Calculated properties

crystal & space group & functional & result & experiment \\
\hline
ω-Ti & - & spline MEAM (force field) & Debye temperature from elastic constants 419.8 K & Ti (P63/mmc): Debye temperature 420 K (low-temperature value) \\
Mg₂H₂SiO₅ & Imm2, #44 & PBE+D3(BJ) & m_e* 0.47 m_e & - \\